Computed values

[binary-encounter-Bethe (BEB) theory on Hartree-Fock orbitals with an ωB97M-V threshold] gaseous Ru(allyl)2(CO)2, name: bis(allyl)dicarbonylruthenium (remark: not checked against measurements): kiz (Maxwellian, Te = 2 eV) = 8.4e-16 m³/s
[r2SCAN with half a core hole] amorphous In-Ga-Zn oxide (In:Ga:Zn = 5:1:6), O atom (neighbours Zn at 2.03 Å (which has 5 O), In at 2.15 Å (5 O), In at 2.16 Å (6 O), In at 2.21 Å (5 O)), defect-free, quenched sample 5, 1 eV broadening, energy scale calibrated to ZnO's measured peak (remark: such values missed their lab check; a learned potential made the glass): rising-edge energy at 0.25 Mb in the O K-edge absorption spectrum = 531.09 eV, centroid energy of the O K-edge absorption spectrum between 528 and 548 eV = 538.53 eV, O K-edge XANES peak energy (peak 1 of 4) = 533.2 eV, O K-edge absorption peak energy (2nd of 4 peaks) = 537.1 eV, E_peak (O K-edge absorption, peak 3 of 4) = 539.6 eV, E_peak (O K-edge XAS, peak 4 of 4) = 541.1 eV